## titanium disilicide in Fddd, vacancy-assisted W migration, occupying the Ti lattice site, associated with a missing Ti atom, lattice constants in the order c > b > a
RPBE on r2SCAN geometries results
remark: the same calculation in r2SCAN missed its lab check
Q at fixed vacancy concentration: 5.07 eV

## titanium nitride in Fm3̄m, vacancy-assisted Mn migration, substituting for N, as a complex with a vacant N site
PBEsol on r2SCAN geometries results
remark: the same calculation in r2SCAN missed its lab check
Q at fixed vacancy concentration: 2.22 eV

## scandium trialuminide in Pm3̄m, vacancy-assisted Zn migration, substituting for Al, as a complex with a vacant Al site
PBEsol on r2SCAN geometries results
remark: the same calculation in r2SCAN missed its lab check
Q at fixed vacancy concentration: 1.05 eV

## ruthenium aluminide in Pm3̄m, vacancy-assisted Co migration, substituting for Al, as a complex with a vacant Al site
PBEsol on r2SCAN geometries results
remark: the same calculation in r2SCAN missed its lab check; an upper bound; the vacancy wasn't relaxed in its final electronic state
Q at fixed vacancy concentration: 3.16 eV

## nickel monoaluminide in Pm3̄m, vacancy-assisted Pd migration, substituting for Ni, as a complex with a vacant Ni site
PBEsol on r2SCAN geometries results
remark: the same calculation in r2SCAN missed its lab check; an upper bound
Q at fixed vacancy concentration: 2.59 eV